formula; space group; functional; remark; formation energy referenced to the P4/mmm phases of WCo₃Al₂ and WCo₃Cu₂ [meV/atom]
CuAlCo₃W; I4/mmm; r2SCAN; doubtful: the cells may be in different spin or electronic states, so their differences needn't come from the stated change; 27.28